First-principles data

When HgCrIrO6 (C2) is calculated with r²SCAN, the electronic density of states N(E_F) with SO coupling is 0.17 per eV per atom.